Simulation summary

PBE run on Pt2CuZn (Fm-3m) finished: density of states N(E) averaged over approximately EF ± 0.2 eV = 0.167 states/eV per atom, ⟨vF⟩ = 9.969 10⁵ m/s
PBEsol run on Ga5AlAs6 (P1), neutral aluminum-on-gallium antisite defect (Al_{Ga}) (site 3 of 5), 24-site supercell, all Δμ = 0 relative to the elemental phases finished: formation enthalpy = -0.24 eV
PET-OMat-S (machine-learned potential) run on SnSi2Ge3 (P3m1) finished: formation energy from the elements = 0.08 eV atom⁻¹
PBE run on HInO2 (Pmn21), (110) surface, 13.6 Å film finished: distance between the top and bottom atomic planes of the slab = 12.06 angstrom, shortest interatomic distance = 1.002 angstrom
LDA run on InGaSSe (R3m), sheet, 2 layers (remark: doubtful) finished: CBM depth below vacuum = 5.08 eV
PBEsol run on InGa2As3 (Cmc21), (110) surface, 4.0 Å film finished: VBM depth below vacuum = 5.46 eV
PBE+D3 run on CsRbF2(11-20) surface (R-3m), 8.4 Å thick finished: CBM depth below vacuum = 0.90 eV
LDA run on ScAlN2 (P4/mmm) (remark: doubtful: it includes the strain energy of another functional's geometry) finished: formation energy from the elements = -1.79 eV atom⁻¹